DFT results

Calculations on a Rh1 Ti2(001) slab (I4/mmm, tetragonal) (4.8 Å slab) with r²SCAN yield an E_surf of 2.74 J/m2. Calculations on an Ir1 Si1 Sr1(001) slab (P213, cubic) (12.9 Å slab) with LDA (remark: doubtful: it includes the strain energy of another functional's geometry) yield an E_surf of 1.35 J/m2. With HISS, we obtain for a Ga1 Hf4 In1 N2(11-20) slab (P-6m2, hexagonal) (4.8 Å slab) (remark: doubtful: it includes the strain energy of another functional's geometry) an E_surf of 1.97 J/m2. Calculations on an Al1 Ba1 Zn2(11-20) slab (R-3m, rhombohedral) (8.8 Å slab) with HSE06 (remark: doubtful: it includes the strain energy of another functional's geometry) yield an E_surf of 0.63 J/m2. Calculations on an Os1 Sb1 Te1(001) slab (P21/c, monoclinic) (9.2 Å slab) with PBEsol yield an E_surf of 1.19 J/m2. With EAM (force field), we obtain for an Ag1 Cu2 Ni1(11-20) slab (R3m, rhombohedral) (5.3 Å slab) an E_surf of 1.41 J/m2. Calculations on an Ag1 O2 Rb1(100) slab (C2/c, monoclinic) (9.8 Å slab) with vdW-DF-C09 (remark: doubtful: it includes the strain energy of another functional's geometry) yield an E_surf of 0.58 J/m2. Calculations on the (010) surface of ZrNbNiP (P21/m) (8.9 Å film) with HSE06 (remark: doubtful: it includes the strain energy of another functional's geometry) yield an E_surf of 2.45 J/m2. With PET-OMAD-S (machine-learned potential), we obtain for a Mo2 O3(10-11) slab (R-3c, rhombohedral) (9.7 Å slab) an E_surf of 2.07 J/m2. Calculations on an Al1 Pt1 Ru1 Ti1(110) slab (P4mm, tetragonal) (4.4 Å slab) with HSE06 (remark: doubtful: it includes the strain energy of another functional's geometry) yield an E_surf of 1.92 J/m2. Calculations on an ordered InP0.6As0.4(100) slab (C2, monoclinic) (4.7 Å slab) with r²SCAN yield an E_surf of 1.00 J/m2. Calculations on an Al1 Ga1 P1 Sb1(010) slab (Cm, monoclinic) (8.2 Å slab) with HSE06 yield an E_surf of 0.54 J/m2. With PBEsol, we obtain for a Ge1 Mg1 Sr1(100) slab (Pnma, orthorhombic) (11.6 Å slab) an E_surf of 1.11 J/m2. Calculations on an As1 Pd1 Y1(11-20) slab (P63mc, hexagonal) (6.4 Å slab) with PBEsol yield an E_surf of 1.41 J/m2. With r²SCAN, we obtain for a Cd1 Mg2 Te4 Zn1(11-20) slab (R3m, rhombohedral) (4.5 Å slab) an E_surf of 0.27 J/m2. Calculations on the (010) surface of In2HfSiO7 (Cm) (4.4 Å film) with PBEsol yield an E_surf of 1.15 J/m2. Calculations on a S1 Te1 W1(001) slab (F-43m, cubic) (10.2 Å slab) with r2SCAN+SOC (remark: doubtful: it includes the strain energy of another functional's geometry) yield an E_surf of 0.44 J/m2. With HISS, we obtain for a Si1 Ti2(10-10) slab (P63/mmc, hexagonal) (15.2 Å slab) (remark: doubtful: it includes the strain energy of another functional's geometry) an E_surf of 2.68 J/m2. With r²SCAN, we obtain for an ordered MgSe0.5Te0.5(11-20) slab (R3m, rhombohedral) (10.9 Å slab) an E_surf of 0.41 J/m2. Calculations on the (0001) surface of Li2NiO2 (P-3m1) (9.9 Å film) with LDA+U+SOC (remark: doubtful: it includes the strain energy of another functional's geometry) yield an E_surf of 0.57 J/m2. With LDA, we obtain for an As1 Ba1 Bi1 Cu1(100) slab (P4/nmm, tetragonal) (4.4 Å slab) (remark: doubtful: it includes the strain energy of another functional's geometry) an E_surf of 0.64 J/m2. With HSE06, we obtain for a Ga1 Ge1 Pt1(110) slab (F-43m, cubic) (10.5 Å slab) (remark: doubtful: it includes the strain energy of another functional's geometry) an E_surf of 1.09 J/m2. Calculations on a Si4 Ta3 Zr2(010) slab (P21/c, monoclinic) (3.4 Å slab) with MACE-MPA-0 (machine-learned potential) yield an E_surf of 2.38 J/m2. With WC, we obtain for an In1 Pd4 Pt2(100) slab (C2/m, monoclinic) (8.6 Å slab) (remark: doubtful: it includes the strain energy of another functional's geometry) an E_surf of 2.16 J/m2. With PBEsol, we obtain for the (11-20) surface of BaTiSe3 (P3m1) (6.8 Å film) an E_surf of -0.02 J/m2. Calculations on the (11-20) surface of KNCO (R3m) (12.5 Å film) with HSE06 yield an E_surf of 0.17 J/m2. With MACE-MPA-0 (machine-learned potential), we obtain for a Fe3 Mn2 Ni3 Pt2(110) slab (P4mm, tetragonal) (7.3 Å slab) (remark: not the ground state) an E_surf of 1.97 J/m2. Calculations on a Ru3 W1(100) slab (I4/mmm, tetragonal) (3.8 Å slab) with TM (remark: doubtful: it includes the strain energy of another functional's geometry) yield an E_surf of 3.66 J/m2. Calculations on a C2 Nb5(110) slab (C2/c, monoclinic) (10.0 Å slab) with PET-OMAD-S (machine-learned potential) yield an E_surf of 2.83 J/m2. With BLYP, we obtain for a Cd5 Mg1 Te6(010) slab (Cm, monoclinic) (6.9 Å slab) (remark: doubtful: it includes the strain energy of another functional's geometry) an E_surf of 0.18 J/m2. Calculations on an Ir1 V8(100) slab (I4/mmm, tetragonal) (13.3 Å slab) with r²SCAN yield an E_surf of 3.13 J/m2. With SG4, we obtain for an As1 Bi1 Sr1(001) slab (Cmcm, orthorhombic) (6.5 Å slab) (remark: doubtful: it includes the strain energy of another functional's geometry) an E_surf of 0.64 J/m2.